SrSmAlO4 (I4mm) / r²SCAN / modulus of rigidity (G) 104 GPa / Young's modulus E 259 GPa
Bi2GeS4 (R-3m) / Meep, on r²SCAN with the gap of HSE06 / wire-grid polarizer extinction ratio at 193 nm 10.7 dB / optical transmission through the wire-grid polarizer (WGP) at 193 nm 26 %
Sm2Pd2In (P4/mbm), (2 1 1) face / r²SCAN / surface energy per unit area 1.10 J/m^2
NiAs-type CuSn / the Boltzmann equation for a metal (r²SCAN, scaled by Ziman's formula, with PBEsol's spin-orbit correction) / Ziman resistivity ρe-ph at T = 77 K (r²SCAN plus SOC correction, if any) 1.20 micro-ohm cm